We ran HSE06 ΔSCF on a Zr atom (bonded to 7 O at 2.02 to 2.33 Å; 1.0 Å into the orthorhombic Hf0.5Zr0.5O2 from the interface) in a stack of orthorhombic Hf0.5Zr0.5O2(100) slab supported on non-crystalline SiO2 (remark: atoms' shifts narrowly missed their lab check; one small model of the interface; the alloy is an ordered stand-in) and found that its core-level Zr 3d binding-energy shift (relative to the mean line inside the orthorhombic Hf0.5Zr0.5O2) is 0.02 eV.
We ran PBEsol ΔSCF on r2SCAN geometries on a S substitutional on O in monoclinic ZrO2 (charge 0, on the O site with 3 Zr at 2.05 to 2.16 Å, atom: Zr with 6 O at 2.05 to 2.35 Å and 1 S at 2.40 Å, 2.4 Å from the defect) (remark: such values missed their lab check, which had only other elements) and found that its core-level Zr 3d binding-energy shift (relative to the perfect crystal) is -0.34 eV.